Computed values

Compound & Space group & Functional & Result \\
\hline
Sr-Zr-Rh compound SrZrRh & P4/nmm & r²SCAN & dip position in the reflection spectrum 580 nm; reflectance at the dip 37 % \\
C$_{13}$H$_{11}$BrO$_5$ & P$\bar{1}$ & r2SCAN+rVV10 & average Bader volume per C atom 9.1 Å3; average Bader volume per H atom 5.9 Å3; average Bader volume per O atom 15.2 Å3; average Bader volume per Br atom 36.8 Å3 \\
Li$_2$SrYF$_8$ (lithium strontium yttrium fluoride) & I$\bar{4}$ & r²SCAN & ΔE$_f$ -3.54 eV per atom \\
Ca$_3$S$_2$Cl$_2$ & C2/m & HSE06 & theoretical smallest direct gap 4.57 eV; theoretical SOC-corrected band gap 4.28 eV \\